First-principles data

LAK + Landauer transport run on C at the Σ11 (332)[1-10] symmetric tilt grain boundary in bcc W, interstitial, 1.06 solute atoms per nm² (remark: the same calculation in r2SCAN missed its lab check on pure metals' clean boundaries; the functionals differ widely on the added resistance; may not be converged) finished: specific resistance added to the clean boundary's = -0.13 fΩ m², specific resistance = 2.10 fΩ m², mean electron reflection probability = 60.6 %, Landauer conductance per area = 0.2890 ×10¹⁵ S/m²
LAK + Landauer transport run on silver at the Σ5 [001](310) symmetrical tilt grain boundary in fcc iridium, substituted for Ir, areal solute concentration 1.07 atoms/nm² (remark: the same calculation in r2SCAN missed its lab check on pure metals' clean boundaries; may not be converged) finished: specific resistance added to the clean boundary's = 0 fΩ m², specific resistance = 0.820 fΩ m², mean electron reflection probability = 62.3 %, Landauer conductance per area = 0.7596 ×10¹⁵ S/m²
r2SCAN + Landauer transport run on Ta in place of Ti at the (113) twin boundary in C54-phase TiSi2, 1.4 solute atoms per square nanometre, a-axis shortest, c-axis longest (remark: this method missed its lab check on pure metals' clean boundaries; the solute hardly binds there; the solute's site lies off the boundary plane; may not be converged) finished: specific resistance added to the clean boundary's = 0.090 fΩ m², specific resistance = 1.76 fΩ m², mean electron reflection probability = 51.4 %, Landauer conductance per area = 0.2921 ×10¹⁵ S/m²